monoclinic HfO2, Os(Hf) center, net spin 2 μB at charge 0 and 1 μB at charge -1; r2SCAN (remark: this method missed its lab check); (0/-) level relative to the valence band maximum 2.86 eV; (0/-) level's depth below the conduction band minimum 1.72 eV
the reaction SiH3I* → SiH2I* + H* on Si/Ti-terminated Ti5Si3(0001); r²SCAN+rVV10//rev-vdW-DF2 (remark: the same calculation in rev-vdW-DF2 missed its lab check; run without spin, with rev-vdW-DF2's change with spin added; the program warned about an electronic state; the barrier may be too low, as DFT didn't follow the whole path; it probably has a faster way to split); ETS − E(gas-phase reactant) -2.60 eV
amorphous InGaO_x (In/Ga = 1/2), O atom (bonded to 2 In and 1 Ga; to 3 In and 1 Ga without the defect; 3.63 Å from the defect) at an O vacancy holding one H (charge +1; as H on metal; the missing O was bonded to 2 In and 1 Ga; nearest metals Ga at 1.9 Å, In at 2.2 Å, In at 2.4 Å, Ga at 3.0 Å and Ga at 3.4 Å); LAK on r²SCAN geometries (remark: such values missed their lab check; a learned potential made the glass); NQCC C_Q for ¹⁷O 4.77 MHz
gas-phase ion-pair formation e⁻ + SiEtCl3 → SiCl3⁻ + C2H5⁺ + e⁻; r²SCAN-D4//ωB97X-D3(BJ) (remark: not checked against measurements); 0 K thermochemical threshold energy 9.09 eV
Hf0.5Zr0.5O2 in the polar orthorhombic Pca2_1 phase, stress-free, one quasi-random Hf16Zr16O64 cell, single domain, axis 1 the long one and 3 along the polarization as counted from fluorite; r²SCAN+rVV10; piezoelectric tensor component e33 at fixed internal coordinates 0.64 C/m²; internal-strain part of the piezoelectric stress constant e33 -2.16 C/m²; clamped-ion elastic constant C33 438 GPa
Nb3B4 [Immm, no. 71]; RPBE//rev-vdW-DF2 (remark: not checked against measurements); enthalpy of formation at 298 K (harmonic approximation) -0.797 eV per atom
ZnInGaO4 [R3m, no. 160], Ir(In) center; r2SCAN (remark: the spin is unsure); unpaired electron number in the q = +3 state 3; unpaired electron number in the q = +2 state 2; unpaired electron number in the q = +1 state 1; unpaired electron number in the q = 0 state 0.0; local magnetic moment on the Ir atom in charge state +3, within its PAW sphere 1.50 μ_B; local magnetic moment on the Ir atom in charge state +2, within its PAW sphere 1.22 μ_B
CuAl2 [I4/mcm], I trapped at a vacancy of Cu, I next to 3 Cu and 10 Al, one Al atom moved from its own site to a site of Cu; RPBE on rescaled r²SCAN geometries (remark: not checked against measurements; the small cell strains the interstitial, raising its energy); Eb of interstitial I to the vacancy (no ZPE, Eb > 0 for attraction) 1.86 eV; Eb(I–vacancy) for interstitial I (positive = bound, incl. r²SCAN ZPE) 1.85 eV
amorphous InZnO_x (In/Zn = 1/5), O atom (bonded to 4 Zn; 3.61 Å from the defect) at interstitial H (charge +1; as a hydroxyl; nearest metals Zn at 2.4 Å, Zn at 2.4 Å, Zn at 2.4 Å, Zn at 2.5 Å and Zn at 2.5 Å); HSE06 on r²SCAN geometries (remark: such values missed their lab check; a learned potential made the glass); NQCC C_Q for ¹⁷O -2.61 MHz
gas-phase ion-pair formation e⁻ + P(OEt)3 → P(OEt)2⁺ + OEt⁻ + e⁻; ωB97M-V//ωB97X-D3(BJ) (remark: not checked against measurements); 0 K thermochemical threshold energy 8.52 eV
one Ga atom on a perfect, vacancy-free 1H-NbS2 ML sheet (freestanding), where it lands, in a periodic sheet of 48 atoms; rev-vdW-DF2; work function of the face carrying the atom 5.75 eV
monoclinic Hf0.5Zr0.5O2 of space group P21/c doped with Al (12.5% of cation sites) and Ge (6.25% of cation sites), compensated by vacancies on 3.12% of O sites, stress-free, one quasi-random Hf13Zr13Al4Ge2O62 cell; r²SCAN+rVV10; mean qB(Al) 2.59 e; mean qB(Hf) 2.72 e; mean qB(Zr) 2.68 e; mean qB(Ge) 2.51 e; mean qB(O) -1.38 e
clean tungsten (110) surface, reaction Hf(MeCp)2Me2 → C14H19Hf* + H* (by C-H scission; Hf(MeCp)2Me2 = dimethylbis(methylcyclopentadienyl)hafnium) at a full inhibitor layer of aniline (bound by aniline → C6H6N* + ½ H2; 2.0 per nm²), 1.48 nm² cell; r²SCAN+rVV10 (remark: an unconfirmed saddle); qB(reacting C, TS) from Bader charge analysis -0.76 e; qB(reacting H, TS) from Bader charge analysis -0.12 e
substitutional Cu on one Si site 2.7 Å below the Si-terminated IrSi(011) surface, axes b < a < c; RPBE on rescaled rev-vdW-DF2 geometries (remark: the same calculation in rev-vdW-DF2 missed its lab check on pure metals); formation energy of substitutional Cu on the Si site (referenced to the elemental solids) 2.65 eV; E_segr from a like site at 4.5 Å depth to this site (negative if exothermic) 0.09 eV
single W adatom on a 1-ML pseudomorphic Pt overlayer on Ru(0001); transition-state theory on PBEsol (remark: not checked against measurements; the added element's arrangement is assumed; the prefactor is assumed, and may be tenfold off); rate constant kex(25 °C) per path for exchange with a surface atom 5.8e-09 s⁻¹; rate constant kex(100 °C) per path for exchange with a surface atom 0.00012 s⁻¹; rate constant kex(250 °C) per path for exchange with a surface atom 11 s⁻¹; rate constant kex(400 °C) per path for exchange with a surface atom 6800 s⁻¹
D019 MoIr3; TASK (remark: not checked against measurements); ballistic conductance per unit area across the (0001) plane 0.789 ×10¹⁵ S/m²; ballistic conductance per unit area across the (10-10) plane 0.774 ×10¹⁵ S/m²; ballistic conductance per unit area across the (11-20) plane 0.770 ×10¹⁵ S/m²; ballistic conductance per unit area across the (10-11) plane 0.871 ×10¹⁵ S/m²; ⟨G/A⟩ in the ballistic limit, averaged over all plane normals 0.830 ×10¹⁵ S/m²